First-principles data

- B19 TiAu [Pmma], at 5 GPa: r2SCAN meta-GGA (remark: doubtful) net magnetic moment μ 0.54 μ_B/atom